DFT results

Within LC-ωPBE-D3(BJ)/SMD//B3LYP-D4, the aqueous cleavage of the B-N bond of B(OH)2-NHB(NH2)2 (a cluster model of boron nitride) by OH⁻ (3 additional explicit water molecules, 1 M etchant, associative mechanism) (remark: this method missed its lab check) is found to have a Gibbs free energy of association of the separated reactants into the reactant complex at 25 °C of 7.3 kJ/mol, a ΔG at 25 °C from the separated reactants to the first transition state (B–O bond formation with hydrogen transfer) of 67.1 kJ/mol, a ΔG(INT1, adduct) at 25 °C relative to separated reactants of 27.9 kJ/mol, a Gibbs energy ΔG of transition state 2 (transfer of hydrogen) relative to the infinitely separated reactants at 25 °C of 38.9 kJ/mol, a Gibbs energy ΔG of the 2nd intermediate (addition complex) relative to the infinitely separated reactants at 25 °C of 25.6 kJ/mol and a ΔG‡ for B-N bond cleavage via TS3 measured from the separated reactants at 25 °C of 42.1 kJ/mol. Within r²SCAN-D4/SMD//B3LYP-D4, the aqueous cleavage of the Si-O bond of SiF3-OAs(OH)2 (a cluster model of arsenic-doped oxide) by water (+3 explicit H2O, pure H2O, associative) (remark: this method missed its lab check) is found to have a Gibbs free energy of association of the separated reactants into the reactant complex at 25 °C of 12.2 kJ/mol, a ΔG of TS1 for Si-O bond formation at 25 °C with respect to the separate reactants of 21.4 kJ/mol, a ΔG(INT1, adduct) at 25 °C relative to separated reactants of 7.6 kJ/mol, a Gibbs energy ΔG of the 2nd intermediate (addition complex) relative to the infinitely separated reactants at 25 °C of -4.4 kJ/mol, a Gibbs free energy of the third intermediate (adduct) relative to the separated reactants at 25 °C of 14.6 kJ/mol and a relative Gibbs energy of TS4 (Si-O bond breaking, 25 °C, separated reactants set to zero) of 17.7 kJ/mol. Within ωB97M-V/C-PCM//B3LYP-D4, the solution-phase Si-Si bond oxidation of SiH(SiH3)(OH)-SiH3 (Si cluster model, oxidizer: H2O2, solvent: water) (etchant conc. 1 M, single-step oxidation, 3 added explicit H₂O) (remark: this method missed its lab check) is found to have a Gibbs free energy of association of the separated reactants into the reactant complex at 25 °C of 25.3 kJ/mol, a Gibbs energy of the transition state relative to the separated reactants (2 Si-O bonds form, Si-Si breaks, O-O breaks and 2 H transfers, 25 °C) of 111.1 kJ/mol and a relative free energy of the product complex (PC) at 25 °C, with the sum of the isolated reactants set to zero of -514.1 kJ/mol. the Ge(GeH3)(OH)2-GeH3 + ClO⁻ reaction (aqueous Ge-Ge oxidation, cluster model of Ge) (multistep oxidation in 1 M etchant with 3 extra explicit solvent waters) was studied in PBE0-D3(BJ)/SMD//B3LYP-D4 (remark: this method missed its lab check), where its Gibbs free energy of association of the separated reactants into the reactant complex at 25 °C equals 18.6 kJ/mol, its ΔG of TS1 for Ge-O bond formation at 25 °C with respect to the separate reactants equals 43.4 kJ/mol, its ΔG_IM relative to the sum of the isolated reactants (adduct intermediate, T = 25 °C) equals 41.5 kJ/mol, its Gibbs energy of the second transition state relative to the separated reactants (Ge-O forms, Ge-Ge breaks and O-Cl breaks, 25 °C) equals 71.4 kJ/mol and its relative free energy of the product complex (PC) at 25 °C, with the sum of the isolated reactants set to zero equals -331.9 kJ/mol. the wet-etch step in which aqueous F⁻ breaks the Ge-H bond of the germanium model cluster GeH(GeH3)2-H (1 further explicit water, etchant at 1 mol/L, direct path with no adduct) was studied in ωB97M-V/C-PCM//B3LYP-D4 (remark: this method missed its lab check; with so few waters the separated reactants lie too high, so the etchant seems too reactive), where its Gibbs free energy of association of the separated reactants into the reactant complex at 25 °C equals 32.3 kJ/mol, its Gibbs energy of activation Δ‡G from separated reactants (germanium–fluorine bond formation, germanium–hydrogen bond cleavage and hydrogen transfer, T = 25 °C) equals 162.4 kJ/mol and its relative free energy of the product complex (PC) at 25 °C, with the sum of the isolated reactants set to zero equals 25.5 kJ/mol. the aqueous cleavage of the Si-O bond of Si(CH3)(OH)2-OSiH3 (a cluster model of a low-k organosilicate) by NH2OH (by its O) (3 additional explicit water molecules, 1 M etchant, associative mechanism) was studied in LC-ωPBE-D3(BJ)/SMD//B3LYP-D4 (remark: this method missed its lab check), where its Gibbs free energy of association of the separated reactants into the reactant complex at 25 °C equals 19.5 kJ/mol, its ΔG of TS1 for Si-O bond formation at 25 °C with respect to the separate reactants equals 53.8 kJ/mol, its ΔG_IM relative to the sum of the isolated reactants (adduct intermediate, T = 25 °C) equals 51.7 kJ/mol, its ΔG of TS2 vs. separated reactants (Si–O cleavage, 25 °C) equals 100.3 kJ/mol and its relative free energy of the product complex (PC) at 25 °C, with the sum of the isolated reactants set to zero equals 42.4 kJ/mol. the breaking of the Sc-O bond in a cluster model of Sc2O3, Sc(OH)2(H2O)-OSc(OH)2(H2O), by aqueous H2O2 along a pathway that preserves the latter's O-O bond (extra explicit waters: 3, etchant: 1 M, path: new group binds to the metal first) was studied in LC-ωPBE-D3(BJ)/SMD//B3LYP-D4 (remark: this method missed its lab check; includes the metal's uptake of water; the metal may hold too few waters; forms with a further bridge, which can be much lower, were left out), where its Gibbs free energy of association of the separated reactants into the reactant complex at 25 °C equals -54.8 kJ/mol, its ΔG of TS1 for Sc-O bond formation at 25 °C with respect to the separate reactants equals -31.9 kJ/mol, its free energy of intermediate 1 (bond not yet cleaved, new ligand other than water bound to the metal) at 25 °C with respect to the separated reactants equals -54.8 kJ/mol, its Gibbs energy ΔG of transition state 2 (transfer of hydrogen) relative to the infinitely separated reactants at 25 °C equals -49.0 kJ/mol, its G(INT2) − G(separated reactants) at 25 °C (bond intact, new non-aqua ligand on the metal) equals -68.5 kJ/mol and its ΔG‡ for Sc-O bond cleavage via TS3 measured from the separated reactants at 25 °C equals -25.3 kJ/mol. the aqueous oxidation of the Si-H bond of Si(AsH2)(SiH3)(OH)-H (a cluster model of silicon with arsenic) by peracetic acid (etchant conc. 1 M, single-step oxidation, 3 added explicit H₂O) was studied in ωB97M-V/C-PCM//B3LYP-D4 (remark: this method missed its lab check), where its Gibbs free energy of association of the separated reactants into the reactant complex at 25 °C equals 26.4 kJ/mol, its Gibbs energy of the transition state relative to the separated reactants (Si-O forms, H-O forms, Si-H breaks, O-O breaks and H transfer, 25 °C) equals 126.8 kJ/mol and its relative free energy of the product complex (PC) at 25 °C, with the sum of the isolated reactants set to zero equals -422.5 kJ/mol. the aqueous cleavage of the Si-O bond of SiF2-O in the ring SiF2O(SiH2O)2 (a cluster model of strained SiO2) by OH⁻ (3 further explicit waters, etchant at 1 mol/L, associative path) was studied in ωB97M-V/C-PCM//B3LYP-D4 (remark: this method missed its lab check), where its Gibbs free energy of association of the separated reactants into the reactant complex at 25 °C equals 26.9 kJ/mol, its ΔG at 25 °C from the separated reactants to the first transition state (Si–O bond formation with hydrogen transfer) equals 29.1 kJ/mol, its ΔG_IM relative to the sum of the isolated reactants (adduct intermediate, T = 25 °C) equals -54.8 kJ/mol, its ΔG of TS2 vs. separated reactants (Si–O cleavage, 25 °C) equals -25.1 kJ/mol and its relative free energy of the product complex (PC) at 25 °C, with the sum of the isolated reactants set to zero equals -73.1 kJ/mol. the aqueous cleavage of the Ga-O bond of [Ga(OH)3-OSi(OH)3]⁻ (a cluster model of a silicate of Ga) by water (hydrolysis pathway, in pure water, 3 extra water molecules treated explicitly) was studied in ωB97M-V/SMD//B3LYP-D4 (remark: this method missed its lab check; includes the metal's uptake of water; the metal may hold too few waters; forms with a further bridge, which can be much lower, were left out), where its Gibbs free energy of association of the separated reactants into the reactant complex at 25 °C equals -2.3 kJ/mol, its transition-state Gibbs energy with respect to the separated reactants (Ga–O scission, 25 °C) equals 70.5 kJ/mol and its relative free energy of the product complex (PC) at 25 °C, with the sum of the isolated reactants set to zero equals 11.5 kJ/mol. Within r²SCAN-D4/SMD//B3LYP-D4, the breaking of the Si-O bond in a cluster model of SiO2, Si(OH)3-OSiH3, by aqueous H2O2 along a pathway that preserves the latter's O-O bond (3 additional explicit water molecules, 1 M etchant, associative mechanism) (remark: this method missed its lab check) is found to have a Gibbs free energy of association of the separated reactants into the reactant complex at 25 °C of 12.5 kJ/mol, a ΔG_IM relative to the sum of the isolated reactants (adduct intermediate, T = 25 °C) of 63.4 kJ/mol, a ΔG_TS2 (Si-O breaking + H transfer, T = 25 °C, relative to the free reactants) of 85.5 kJ/mol and a relative free energy of the product complex (PC) at 25 °C, with the sum of the isolated reactants set to zero of 36.8 kJ/mol. Within r²SCAN-D4/SMD//B3LYP-D4, the aqueous cleavage of the Si-O bond of Si(OSiH3)2(OH)-OH (a cluster model of SiO2) by HF2⁻ (3 further explicit waters, etchant at 1 mol/L, associative path) (remark: this method missed its lab check) is found to have a Gibbs free energy of association of the separated reactants into the reactant complex at 25 °C of 1.3 kJ/mol, a ΔG of TS1 for Si-F bond formation at 25 °C with respect to the separate reactants of 44.8 kJ/mol, a ΔG(INT1, adduct) at 25 °C relative to separated reactants of 23.0 kJ/mol, a free energy at 25 °C of the second activated complex (2 hydrogen transfers) relative to the sum of the individual reactant free energies of 27.9 kJ/mol, a Gibbs energy ΔG of the 2nd intermediate (addition complex) relative to the infinitely separated reactants at 25 °C of 24.7 kJ/mol and a relative free energy of the product complex (PC) at 25 °C, with the sum of the isolated reactants set to zero of 4.8 kJ/mol. the aqueous cleavage of the Si-N bond of Si(OH)3-NHSiF3 (a cluster model of silicon nitride) by OH⁻ (3 further explicit waters, etchant at 1 mol/L, associative path) was studied in PBE0-D3(BJ)/SMD//B3LYP-D4 (remark: this method missed its lab check), where its Gibbs free energy of association of the separated reactants into the reactant complex at 25 °C equals -25.2 kJ/mol, its ΔG at 25 °C from the separated reactants to the first transition state (Si–O bond formation with hydrogen transfer) equals 40.2 kJ/mol, its ΔG(INT1, adduct) at 25 °C relative to separated reactants equals 11.3 kJ/mol, its Gibbs energy ΔG of transition state 2 (transfer of hydrogen) relative to the infinitely separated reactants at 25 °C equals 57.0 kJ/mol, its Gibbs energy ΔG of the 2nd intermediate (addition complex) relative to the infinitely separated reactants at 25 °C equals 58.3 kJ/mol and its ΔG‡ for Si-N bond cleavage via TS3 measured from the separated reactants at 25 °C equals 63.2 kJ/mol. Within r²SCAN-D4/SMD//B3LYP-D4, the aqueous oxidation of the Si-Si bond of Si(OSiH3)(SiH3)2-SiH3 (a cluster model of silicon under its native oxide) by peracetic acid (multistep oxidation in 1 M etchant with 3 extra explicit solvent waters) (remark: this method missed its lab check) is found to have a Gibbs free energy of association of the separated reactants into the reactant complex at 25 °C of 26.2 kJ/mol, a ΔG_IM relative to the sum of the isolated reactants (adduct intermediate, T = 25 °C) of 62.4 kJ/mol, a ΔG‡ of TS2 for Si–O formation with Si–Si cleavage, O–O cleavage and H transfer at 25 °C, measured from the separated reactants of 60.7 kJ/mol and a relative free energy of the product complex (PC) at 25 °C, with the sum of the isolated reactants set to zero of -479.0 kJ/mol. Within ωB97M-V/SMD//B3LYP-D4, the aqueous cleavage of the Ge-Si bond of Ge(OH)3-SiH3 (a cluster model of SiGe) by OH⁻ (3 further explicit waters, etchant at 1 mol/L, associative path) (remark: this method missed its lab check) is found to have a Gibbs free energy of association of the separated reactants into the reactant complex at 25 °C of 7.7 kJ/mol, a ΔG of TS1 for Ge-O bond formation at 25 °C with respect to the separate reactants of 25.5 kJ/mol, a ΔG(INT1, adduct) at 25 °C relative to separated reactants of 8.5 kJ/mol, a ΔG of TS2 vs. separated reactants (Ge–Si cleavage, 25 °C) of 77.2 kJ/mol, a relative free energy of the bond-cleaved second intermediate bearing a new group on its center (25 °C, sum of isolated reactants set to zero) of 73.0 kJ/mol and a Gibbs free energy of TS3 (H transfer) relative to the separated reactants at 25 °C of 80.9 kJ/mol. Within r²SCAN-D4/SMD//B3LYP-D4, the aqueous Ge(OH)2F-OGe(OH)3 + OH⁻ reaction (Ge–O cleavage, GeO2 cluster model) (3 additional explicit water molecules, 1 M etchant, associative mechanism) (remark: this method missed its lab check) is found to have a Gibbs free energy of association of the separated reactants into the reactant complex at 25 °C of -42.6 kJ/mol, a ΔG at 25 °C from the separated reactants to the first transition state (Ge–O bond formation with hydrogen transfer) of -26.2 kJ/mol, a ΔG_IM relative to the sum of the isolated reactants (adduct intermediate, T = 25 °C) of -74.7 kJ/mol, a ΔG of TS2 vs. separated reactants (Ge–O cleavage, 25 °C) of -23.3 kJ/mol and a relative free energy of the product complex (PC) at 25 °C, with the sum of the isolated reactants set to zero of -70.2 kJ/mol.